DFT results

Compound  Symmetry  System  Theory  Remark  Result
HfTeSe$_{4}$  #10  -  phonons at Γ and the response to a field (r2SCAN+rVV10)  -  static permittivity, as AMSET was given it 50.6; polar phonon's effective energy 23 meV
In$_{3}$ZnAsSe$_{4}$  #1  -  r2SCAN+rVV10  -  formation energy -0.65 eV per atom
In$_{3}$CuPd$_{2}$Er$_{3}$  #189  -  anisotropic Eliashberg theory in r2SCAN  -  superconducting temperature by anisotropic Eliashberg theory in r2SCAN, with any correction for spin-orbit coupling 0.6 K
InSbS  #12  -  DFT-HSE06  -  theoretical band gap 1.41 eV
NdNa$_{3}$Br$_{6}$(0001) slab  #148  -  r2SCAN+rVV10  -  surface energy 0.20 J/m²
Pt$_{3}$Sc$_{2}$Ca  #123  -  the bands' velocities (r2SCAN, with PBEsol's spin-orbit correction)  -  plasma energy in r2SCAN 6.09 eV
ordered Zr$_{0.75}$Ti$_{0.25}$N(01$\bar{1}$5) slab  #166  -  DFT-PBEsol  -  surface energy 1.98 J/m²
ZnRa$_{3}$O$_{4}$  #167  -  DFT-r2SCAN  -  lattice thermal conductivity in its best direction at 300 K by the Boltzmann equation in r2SCAN 1.55 W/(m K)
Mg$_{2}$AsN$_{3}$  #36  -  DFT-r2SCAN  -  bulk modulus 141 GPa
SnHfSc  #194  -  DFT-PBEsol  -  formation energy -0.48 eV per atom
ordered Ba$_{0.5}$Sr$_{0.5}$TiO$_{3}$  #107  -  r2SCAN+rVV10  -  net magnetic moment 0.00 μB per atom
langasite-type NbFe$_{3}$Sr$_{3}$Si$_{2}$O$_{14}$  -  -  r2SCAN+U  the magnetic order is undecided  net magnetic moment 0.22 μB per atom
CsCl-type PdSc  -  -  a learned potential, quasi-harmonic to first order, on a structure that the potential relaxed and DFT didn't  -  thermal expansion along c at 300 K by a learned potential 12.2 10⁻⁶/K
Hf$_{2}$Te$_{3}$  #148  -  r2SCAN+rVV10  -  volume 27.6 Å³ per atom
Ga$_{3}$PtSc$_{4}$  #25  -  r2SCAN, from the optical spectrum  -  plasma energy of the free electrons 3.10 eV
ZrNb3C4  R-3m  -  isotropic Eliashberg theory in PBEsol  -  superconducting temperature by isotropic Eliashberg theory 9.2 K
Al$_{5}$AgSe$_{8}$  #111  -  DD-RSH-CAM with spin-orbit coupling  -  theoretical excess of the least direct gap over the band gap by DD-RSH-CAM 0.28 eV
berndtite (SnS$_{2}$)  #164  -  a thermal average over PBEsol's bands (fitted to HSE06's)  -  electrons' conductivity mass on HSE06's bands 0.462 mₑ
ordered CuIn$_{0.5}$Al$_{0.5}$Se$_{1.5}$S$_{0.5}$  #1  -  ensemble Monte Carlo (on r2SCAN's valleys corrected by HSE06)  -  fall of the electrons' velocity between the field of its maximum and twice that field 25 %; maximum drift velocity of electrons 1.73 10⁷ cm/s; field at which electrons reach 90% of their maximum velocity 17 kV/cm; electron mobility along the field by Monte Carlo 1200 cm²/(V s); field at the electrons' peak velocity 24 kV/cm; mean energy of electrons at 100 kV/cm 0.677 eV
Ba$_{2}$OTe(112) slab  #129  -  r2SCAN+rVV10  -  surface energy 0.38 J/m²
CsCl-type PtSc  -  gap: HSE06  r2SCAN, with independent particles  -  thickness for an optical density of 3 at 193 nm 40 nm; film's refractive index n at 193 nm 1.61; film's extinction coefficient k at 193 nm 2.69
VHfSi  #139  -  DFT-r2SCAN  the magnetic order is undecided  largest atomic moment 0.64 μB; magnetisation 0.00 T; size of the spin polarisation at Fermi level 0.00 %; lead of parallel spins over the best other order -3 meV per magnetic atom
InPt$_{2}$Sb  #187  -  r2SCAN+rVV10  -  bulk modulus 148 GPa
NbCuTe$_{2}$  #11  -  r2SCAN+rVV10  -  spin polarisation of the current, negative for the minority spin 0.00 %; root-mean-square Fermi velocity 3.27 10⁵ m/s; lowest plasma frequency of any direction 1.46 eV; resistivity times mean free path 41.5 10⁻¹⁶ Ω m²; resistivity times mean free path, along the best axis 28.4 10⁻¹⁶ Ω m²; resistivity times mean free path, along the worst axis 69.5 10⁻¹⁶ Ω m²
Nb2VC2  C2/m  -  DFT-r2SCAN  -  shear modulus 139 GPa; Young's modulus 347 GPa
Li2Mg2Ge5O13  P-1  temperature: 300  Boltzmann equation in r2SCAN  -  mean lattice thermal conductivity in r2SCAN at 300 K 1.23 W/(m K); lattice thermal conductivity in its worst direction at 300 K by the Boltzmann equation in r2SCAN 0.90 W/(m K); ratio of the best direction's lattice thermal conductivity to the worst's at 300 K by the Boltzmann equation in r2SCAN 1.64; mean width of the phonons, as a share of their frequency, at 300 K by the Boltzmann equation in r2SCAN 7.30 %; share of the lattice thermal conductivity that is tunnelling between modes at 300 K by the Boltzmann equation in r2SCAN 62.00 %
CaCo2Si2  I4/mmm  -  DFT-r2SCAN  -  net magnetic moment 0.00 μB per atom
Sc$_{8}$C$_{2}$N$_{3}$  #12  -  DFT-r2SCAN  -  product of λ and the phonons' mean square energy in r2SCAN 316 meV²; logarithmic mean energy of the phonons that couple in r2SCAN 38.1 meV
Sr$_{2}$P$_{2}$S$_{6}$  #14  -  r2SCANh  -  net magnetic moment 0.00 μB per atom
Ge$_{2}$MoO$_{5}$  #14  -  AMSET (on r2SCAN's bands)  -  mobility of electrons in the photodiode 2.4 cm²/(V s); mobility of holes in the photodiode 2.6 cm²/(V s)
pyrite-type RhTe$_{2}$  -  -  r2SCAN+rVV10  -  ratio of the second-greatest to the greatest of the three principal plasma energies 1; share of sunlight that a flat surface absorbs 51 %; transmittance of daylight through a film 200 nm thick 0.00 %; plasmonic quality −ε1/ε2 at 555 nm 0.00; reflectance at 555 nm 48 %; contrast of the reflectance between polarisations at 555 nm 0 points
Al$_{2}$NiLu  #63  -  DFT-r2SCAN  -  bulk modulus 106 GPa